Calculated properties

## LaSi₂ (space group P6/mmm, #191)
r2SCAN, for the best-conducting or the mean polarisation results
remark: above a zero of ε1 at 3.38 eV that is too damped to count
lowest plasmon resonance energy (max-conductivity or avg. polarization): 13.95 eV

## BiCa₆O₆ (space group I4/mmm, #139)
r2SCAN, for the best-conducting or the mean polarisation results
lowest plasmon resonance energy (max-conductivity or avg. polarization): 2.61 eV

## Al₃Ca₂N₂₁Zr₁₆ (space group R3m, #160)
r2SCAN, for the best-conducting or the mean polarisation results
lowest plasmon resonance energy (max-conductivity or avg. polarization): 2.68 eV

## C₈Cl₄Mo₂NO₂ (space group Amm2, #38), wavelength: 633, thickness: 10
PBEsol, for the best-conducting or the mean polarisation results
lowest plasmon resonance energy (max-conductivity or avg. polarization): 2.35 eV

## Pt₃Te₂₆ (space group C2/m, #12), wavelength: 633, thickness: 10
r2SCAN, for the best-conducting or the mean polarisation results
lowest plasmon resonance energy (max-conductivity or avg. polarization): 17.12 eV

## Hf₃MgS₆ (space group C2/m, #12), wavelength: 633, thickness: 10
r2SCAN+rVV10, for the best-conducting or the mean polarisation results
lowest plasmon resonance energy (max-conductivity or avg. polarization): 1.68 eV

## RhSnY (space group P6̄2m, #189)
r2SCAN, for the best-conducting or the mean polarisation results
remark: above a zero of ε1 at 0.63 eV that is too damped to count
lowest plasmon resonance energy (max-conductivity or avg. polarization): 14.44 eV

## LaN₂Zr (space group Fd3̄m, #227)
r2SCAN, for the best-conducting or the mean polarisation results
lowest plasmon resonance energy (max-conductivity or avg. polarization): 2.08 eV